Simulation summary

r²SCAN predicts that alpha-germanium has an elastic constant C66 of 67.6 GPa.